LDA predicts that CoPdTe₄ (P2/m, #10) has a DOS near EF (about ±0.4 eV) of 0.448 states/eV per atom. PBE gives a neutral Al vacancy in Mo₂AlC MAX phase (P6₃/mmc, #194) (periodic cell with 32 atoms) a DOS near EF (about ±0.4 eV) of 0.558 states/eV per atom. rev-vdW-DF2 gives a neutral Se vacancy (next to 1 Mo and 2 W) in NbW₂MoSe₈ (Pmm2, #25) (periodic cell with 24 atoms) a DOS near EF (about ±0.4 eV) of 0.382 states/eV per atom. r2SCAN predicts that a neutral Cu-on-Mo antisite (next to 8 Al and 2 Cu) in Mo2CuNiAl8 (P4/mmm) (24-atom cell) has a DOS near EF (about ±0.4 eV) of 0.324 states/eV per atom. PBEsol gives a neutral Ti-on-Cu antisite in Ti2AlCu (P4/mmm) (32-atom cell) a DOS near EF (about ±0.4 eV) of 0.999 states/eV per atom. PBE gives a Cu-for-Ni substitution in Zr₂Ni (I4/mcm, #140) (doped with 12.5% copper and biaxially strained by +1.2% in the (001) plane) a DOS near EF (about ±0.4 eV) of 1.069 states/eV per atom. PBE predicts that Ti₆CSi₂ (P-62m, #189) has a DOS near EF (about ±0.4 eV) of 0.557 states/eV per atom. WC predicts that a Cl-for-Ga substitution (next to 2 Ge) in Ga₁₃Ge₂ (R-3m, #166) (1/26 substitution) (remark: doubtful) has a DOS near EF (about ±0.4 eV) of 0.260 states/eV per atom. PBEsol predicts that a neutral Au vacancy in L12 Au₃Ag (periodic cell with 32 atoms) (remark: doubtful) has a DOS near EF (about ±0.4 eV) of 0.271 states/eV per atom. PBE gives TaSiC₂ (R3m, #160) a DOS near EF (about ±0.4 eV) of 0.331 states/eV per atom. AM05 gives a Nb-for-Hf substitution in HfOs (R-3m, #166) (biaxial ε∥ = +2% on (111), doping level 1/16) a DOS near EF (about ±0.4 eV) of 0.221 states/eV per atom. PBEsol gives PdPt₃GeSi₃ (Pm, #6) a DOS near EF (about ±0.4 eV) of 0.254 states/eV per atom and a mixing enthalpy with respect to Pm Pt₄GeSi₃ and Pm Pd₄GeSi₃ of -13.08 meV per atom.